Simulation summary

- hexagonal TaSb (P63/mmc, no. 194): r2SCAN+rVV10 net magnetic moment μ 0.00 μB per atom
- hexagonal Au5K (P6/mmm, no. 191): r2SCAN net magnetic moment μ 0.00 μB per atom